Computed values

When a free-standing 0.64 nm thick (110) film of IrAl [Pm-3m] (3 atomic layers, with 7.9 H atoms/nm² adsorbed in an ordered layer on the top face) is calculated with RPBE on rescaled r2SCAN geometries, the Fermi-level DOS normalized per conductor atom is 0.564 states/(eV atom). When Al lattice sites left vacant at random in AlLi [Fd-3m, cubic] (6.2 per 100 lattice sites, or 12% of the Al sites) is calculated with DFT-PBEsol (remark: many defects may have changed form on relaxing), the electronic density of states at the Fermi energy, N(E_F) is 0.21 states/(eV atom).